compound & space group & system & method & remark & energy relative to the R3m structure [meV/atom] \\
\hline
moissanite-6H (SiC) & - & initial space group P63mc, form 2 & Tersoff (force field) & - & 0.00 \\
zinc-blende ZnS & F-43m & - & PBE+D3(BJ) & doubtful: it includes the strain energy of another functional's geometry & -1.22 \\